Na2Ba4Ru2O11 (sodium barium ruthenium oxide) (No. 38)
functional: r2SCAN shifted to the HSE06 gap
calculated absorption edge offset above E_g: 0.00 eV
direct optical absorption onset E_onset at 10 μm⁻¹: 1.61 eV
direct optical absorption coefficient α at λ = 589 nm: 0.67 per μm
ideal solar cell efficiency η (thickness L = 0.5 μm, direct absorption): 23.1 %

TaSbF10 (No. 2)
functional: r2SCAN+rVV10
m* of holes at 6° from the a-axis: 12 m₀
hole effective mass at 7° from the normal to the ac plane: 19 m₀

Ra2TeF2 (No. 139)
functional: r2SCAN+rVV10
mean Bader charge on radium atoms: 1.59 e
mean Bader charge on tellurium atoms: -1.43 e
mean Bader charge on fluorine atoms: -0.88 e

HgNbI6 (mercury niobium iodide) (No. 12)
functional: hybrid DFT (HSE06)
max abs(m) in Nb atomic spheres: 0.71 μB

NbNi5Zn2 intermetallic (No. 139)
functional: DFT (r2SCAN)
ħω_p (intraband, unscreened): 3.08 eV
lowest principal unscreened plasma frequency: 2.63 eV
energy of the lowest-lying plasmon: 15.06 eV
localized surface plasmon resonance quality factor −ε_1/ε_2 at 633 nm: 0.08
total solar absorptance of an opaque surface: 38 %
luminous transmittance of a 10 nm thick film: 12 %

BiU3O4 (bismuth uranium oxide) (No. 123)
functional: r2SCAN+U
real relative permittivity (n² − k²) at 633 nm: 3.7
imaginary relative permittivity (2nk) at 633 nm: 5.1

Ta3PdAg intermetallic (No. 107)
functional: DFT (r2SCAN)
second-order elastic constant C11: 259 GPa
second-order elastic constant C12: 178 GPa
second-order elastic constant C13: 150 GPa
second-order elastic constant C33: 252 GPa
second-order elastic constant C44: 95.0 GPa
second-order elastic constant C66: 106 GPa

Ti3Rh4Zn intermetallic (No. 123)
functional: DFT (r2SCAN)
mean Bader charge on titanium atoms: 1.50 e
mean Bader charge on rhodium atoms: -1.19 e
mean Bader charge on zinc atoms: 0.27 e

Sr6Au2N3Cl (P-3m1)
functional: DFT (r2SCAN)
effective hole mass parallel to the ab plane: 13 m₀

CaCo2GeP (No. 107)
functional: DFT (r2SCAN)
atomic volume: 15.0 Å^3/atom

VMnGa intermetallic (No. 194)
functional: DFT (r2SCAN)
worst-axis resistivity scaling figure of merit ρ_0 × λ: 16.7 ×10⁻¹⁶ Ω m²
spin polarization P of the electric current: 21 %

La6Co13Sn intermetallic (No. 140)
functional: DFT (r2SCAN)
N_5d(E_F) of La in states/(eV·La atom): 0.47
N_4f(E_F) of La in states/(eV·La atom): 0.052
N_3d(E_F) of Co in states/(eV·Co atom): 0.58
N_5s(E_F) of Sn in states/(eV·Sn atom): 0.013
N_5p(E_F) of Sn in states/(eV·Sn atom): 0.19

La3Co4Si4 (lanthanum cobalt silicide) (No. 217)
functional: DFT (r2SCAN)
total magnetic moment per atom: 0.00 μ_B/atom

EuGeS3 (No. 2)
functional: r2SCAN+rVV10
second-order elastic constant C44: 19.6 GPa
second-order elastic constant C55: 16.5 GPa
second-order elastic constant C66: 21.6 GPa
second-order elastic constant C14: -1.1 GPa
second-order elastic constant C15: 7.9 GPa
second-order elastic constant C16: -6.8 GPa

La2ZrZn intermetallic (No. 99)
functional: DFT (r2SCAN)
La 5d orbital occupancy per atom: 2.5
mean energy of the filled lanthanum 5d states measured from the Fermi level: -1.15 eV
La 4f orbital occupancy per atom: 0.1
mean energy of the filled lanthanum 4f states measured from the Fermi level: -0.71 eV
Zr 4d orbital occupancy per atom: 3.2
mean energy of the filled zirconium 4d states measured from the Fermi level: -1.33 eV

Li2AgSbBr6 (No. 146)
functional: hybrid DFT (HSE06)
calculated min. direct gap: 3.52 eV
calculated fundamental gap including spin–orbit effects: 3.10 eV
calculated SOC-corrected minimum direct gap: 3.31 eV

Cs3K2TlF6 (C2/m)
functional: DFT (r2SCAN)
formation enthalpy: -2.69 eV/atom

PdIn8Sn2 (C2/m)
functional: hybrid DFT (HSE06)
calculated band gap E_g: 0.00 eV

Cs2KHgBr5 (cesium potassium mercury bromide) (No. 36)
functional: r2SCAN+rVV10
EFG V_zz (K): 1.45 ×10²¹ V/m²
η_Q(K): 0.52
absolute value of eQV_zz/h at the potassium nucleus: 2.12 MHz
max. NQR freq. (K): 1.11 MHz

RaTa2O6 (radium tantalum oxide) (No. 55)
functional: DFT (r2SCAN)
average volume of radium atoms by Bader partitioning: 26.0 Å^3
average volume of tantalum atoms by Bader partitioning: 9.3 Å^3
average volume of oxygen atoms by Bader partitioning: 13.9 Å^3

K4SnSiSe6 (No. 1)
functional: hybrid DFT (HSE06)
calculated min. direct gap: 2.85 eV
calculated fundamental gap including spin–orbit effects: 2.82 eV
calculated SOC-corrected minimum direct gap: 2.84 eV

Ag6Zn3F14 (silver zinc fluoride) (No. 143)
functional: DFT (r2SCAN)
effective hole mass parallel to the ab plane: 36 m₀
c-axis hole mass m_h,c: 22 m₀

Sr2ThF8 (strontium thorium fluoride) (No. 139)
functional: r2SCAN with spin–orbit coupling
hole-band spin splitting: 0.00 meV
spin-splitting coefficient α_VB: 0.00 eV Å
CB spin splitting: 0.00 meV
spin-splitting parameter α of the conduction band: 0.00 eV Å

C8H32Mg2N2O24 (No. 2)
functional: hybrid DFT (HSE06)
calculated min. direct gap: 4.36 eV
calculated fundamental gap including spin–orbit effects: 4.31 eV